Computed values

Q: What does r²SCAN-D4//ωB97X-D3(BJ) give for the gas-phase ion-pair formation e⁻ + MoCp2(NH2) → MoCp(NH2)⁺ + Cp⁻ + e⁻ (remark: not checked against measurements)?
A: The 0 K thermochemical limit for the reaction is 7.57 eV.

Q: What does PBE0-D3(BJ)//ωB97X-D3(BJ) give for the gas-phase dissociative electron attachment e⁻ + CF3NO → CF3N⁻ + O (parent molecule: trifluoronitrosomethane) (remark: not checked against measurements)?
A: The 0 K thermochemical limit for the reaction is 2.56 eV.

Q: What does B2GP-PLYP-D3(BJ)//ωB97X-D3(BJ) give for the gas-phase dissociative electron attachment e⁻ + RuMeCl → RuCl⁻ + CH3 (remark: not checked against measurements; a ground state's spin is unsure)?
A: The 0 K thermochemical limit for the reaction is 0.77 eV.

Q: What does B2GP-PLYP-D3(BJ)//ωB97X-D3(BJ) give for the gas-phase dissociative ionization e⁻ + Ge2H4 → GeH2⁺ (as loosely held pieces) + GeH2 + 2 e⁻ (parent molecule: digermene) (remark: not checked against measurements)?
A: The 0 K thermochemical limit for the reaction is 10.68 eV.

Q: What does CCSD(T)//ωB97X-D3(BJ) give for the gas-phase dissociative electron attachment e⁻ + IrF3(NH2) → IrF2(NH2)⁻ + F (remark: not checked against measurements)?
A: The 0 K thermochemical limit for the reaction is 1.44 eV.

Task: estimate the B2GP-PLYP-D3(BJ)//ωB97X-D3(BJ) result for the HfCl3⁻ + OCH2CF3 channel of dissociative attachment to HfCl3(OCH2CF3) in the gas phase (remark: not checked against measurements).
Answer: 0 K thermochemical limit for the reaction 4.17 eV

Task: estimate the ωB97M-V//ωB97X-D3(BJ) result for the dissociative attachment process e + MgBr(OH) → Br + Mg(OH)⁻ in the gas phase (remark: not checked against measurements).
Answer: 0 K thermochemical limit for the reaction 2.99 eV

Q: What does B2GP-PLYP-D3(BJ)//ωB97X-D3(BJ) give for the gas-phase dissociative ionization e⁻ + SiHMeCl → SiHCl⁺ + CH3 + 2 e⁻ (remark: not checked against measurements)?
A: The 0 K thermochemical limit for the reaction is 11.48 eV.

Q: What does B2GP-PLYP-D3(BJ)//ωB97X-D3(BJ) give for e + Cu(OH)2 → OH + Cu(OH)+ + 2e (dissociative ionization, gas phase) (remark: not checked against measurements)?
A: The 0 K thermochemical limit for the reaction is 11.73 eV.

Task: estimate the CCSD(T)//ωB97X-D3(BJ) result for I⁻ formation from gaseous CoI3 by electron-induced ion-pair dissociation, leaving CoI2⁺ (remark: not checked against measurements; some of this molecule's thresholds have a large triples correction; a ground state's spin is unsure).
Answer: 0 K thermochemical limit for the reaction 7.43 eV

Q: What does PBE0-D3(BJ)//ωB97X-D3(BJ) give for the gas-phase dissociative electron attachment e⁻ + SiCl3(OSiH3) → SiCl2(OSiH3) + Cl⁻ (remark: not checked against measurements)?
A: The 0 K thermochemical limit for the reaction is 1.18 eV.

Q: What does r²SCAN-D4//ωB97X-D3(BJ) give for the gas-phase reaction e + Al(OH)2 → OH⁺ + Al(OH) + 2e (remark: not checked against measurements)?
A: The 0 K thermochemical limit for the reaction is 16.56 eV.

Task: estimate the B2GP-PLYP-D3(BJ)//ωB97X-D3(BJ) result for the gas-phase dissociative ionization e⁻ + V(OMe) → V⁺ + OCH3 + 2 e⁻ (remark: not checked against measurements).
Answer: 0 K thermochemical limit for the reaction 10.42 eV

Q: What does B2GP-PLYP-D3(BJ)//ωB97X-D3(BJ) give for Br⁻ formation by electron impact on gas-phase GeH2Br (ion-pair channel, with GeH2⁺ left as a weakly bound complex) (remark: not checked against measurements)?
A: The 0 K thermochemical limit for the reaction is 8.00 eV.

Task: estimate the ωB97M-V//ωB97X-D3(BJ) result for the gas-phase electron-impact dissociative ionization AsO2Cl + e⁻ → Cl⁺ + AsO2 + 2e⁻ (remark: not checked against measurements).
Answer: 0 K thermochemical limit for the reaction 15.57 eV

Q: What does r²SCAN-D4//ωB97X-D3(BJ) give for the gas-phase dissociative electron attachment e⁻ + ZrCl3(NC4H8) → ZrCl2(NC4H8) + Cl⁻ (ligand: pyrrolidino) (remark: not checked against measurements)?
A: The 0 K thermochemical limit for the reaction is 1.46 eV.

Q: What does PBE0-D3(BJ)//ωB97X-D3(BJ) give for e + Se(SiH3)2 → SiH3 + Se(SiH3)+ + 2e (dissociative ionization, gas phase) (remark: not checked against measurements)?
A: The 0 K thermochemical limit for the reaction is 12.29 eV.

Task: estimate the ωB97M-V//ωB97X-D3(BJ) result for the gas-phase dissociative electron attachment e⁻ + BMe2(OH) → BMe(OH) + CH3⁻ (remark: not checked against measurements).
Answer: 0 K thermochemical limit for the reaction 4.42 eV

Q: What does r²SCAN-D4//ωB97X-D3(BJ) give for the gas-phase dissociative ionization e⁻ + AlMeI → AlI⁺ + CH3 + 2 e⁻ (remark: not checked against measurements)?
A: The 0 K thermochemical limit for the reaction is 10.15 eV.

Task: estimate the CCSD(T)//ωB97X-D3(BJ) result for the gas-phase dissociative ionization e⁻ + Ga(allyl)Me → Ga(allyl)⁺ + CH3 + 2 e⁻ (remark: not checked against measurements).
Answer: 0 K thermochemical limit for the reaction 8.53 eV

Task: estimate the ωB97M-V//ωB97X-D3(BJ) result for the Rh(CO)3⁻ + SiH3 channel of dissociative attachment to Rh(SiH3)(CO)3 in the gas phase (remark: not checked against measurements).
Answer: 0 K thermochemical limit for the reaction 0.76 eV

Task: estimate the CCSD(T)//ωB97X-D3(BJ) result for Cl⁻ formation from gaseous CHClI by electron-induced ion-pair dissociation, leaving CHI⁺ (remark: not checked against measurements).
Answer: 0 K thermochemical limit for the reaction 8.62 eV

Task: estimate the PBE0-D3(BJ)//ωB97X-D3(BJ) result for the gas-phase dissociative ionization e⁻ + Hf(NHMe)(OMe)3 → Hf(NHMe)(OMe)2 + OCH3⁺ (rearranged) + 2 e⁻ (remark: not checked against measurements).
Answer: 0 K thermochemical limit for the reaction 12.25 eV

Task: estimate the r²SCAN-D4//ωB97X-D3(BJ) result for the gas-phase dissociative ionization e⁻ + AlH(NEtMe2) → Al(NEtMe2)⁺ + H + 2 e⁻ (remark: not checked against measurements).
Answer: 0 K thermochemical limit for the reaction 7.74 eV

Q: What does B2GP-PLYP-D3(BJ)//ωB97X-D3(BJ) give for the gas-phase dissociative electron attachment e⁻ + GeH4 → GeH3 + H⁻ (remark: not checked against measurements)?
A: The 0 K thermochemical limit for the reaction is 3.01 eV.

Q: What does CCSD(T)//ωB97X-D3(BJ) give for the gas-phase dissociative ionization e⁻ + MeOH → OCH3 + H⁺ + 2 e⁻ (parent molecule: methanol)?
A: The 0 K thermochemical limit for the reaction is 18.04 eV.

Task: estimate the B2GP-PLYP-D3(BJ)//ωB97X-D3(BJ) result for the gas-phase dissociative ionization e⁻ + EtNH2 → C2H5 + NH2⁺ + 2 e⁻ (parent molecule: ethylamine) (remark: this method's mean absolute error is over its lab check's limit).
Answer: 0 K thermochemical limit for the reaction 14.57 eV

Q: What does ωB97M-V//ωB97X-D3(BJ) give for the gas-phase dissociative ionization e⁻ + ZrCp(NH2) → Zr(NH2) + Cp⁺ + 2 e⁻ (remark: not checked against measurements; a ground state's spin is unsure)?
A: The 0 K thermochemical limit for the reaction is 12.76 eV.

Q: What does PBE0-D3(BJ)//ωB97X-D3(BJ) give for the gas-phase dissociative ionization e⁻ + Ru(allyl)Br(CO)2 → Ru(allyl)(CO)2 + Br⁺ + 2 e⁻ (remark: not checked against measurements)?
A: The 0 K thermochemical limit for the reaction is 14.35 eV.

Task: estimate the PBE0-D3(BJ)//ωB97X-D3(BJ) result for the gas-phase ion-pair formation e⁻ + SiCpH → SiCp⁺ + H⁻ + e⁻ (remark: not checked against measurements).
Answer: 0 K thermochemical limit for the reaction 7.38 eV

Task: estimate the B2GP-PLYP-D3(BJ)//ωB97X-D3(BJ) result for the gas-phase reaction e + Ti(GeH3)Cl3 → GeH3⁺ + TiCl3 + 2e (remark: not checked against measurements).
Answer: 0 K thermochemical limit for the reaction 9.78 eV

Task: estimate the PBE0-D3(BJ)//ωB97X-D3(BJ) result for the gas-phase dissociative electron attachment e⁻ + MoCp(CO)2 → Mo(CO)2 + Cp⁻ (remark: not checked against measurements; a ground state's spin is unsure).
Answer: 0 K thermochemical limit for the reaction 2.58 eV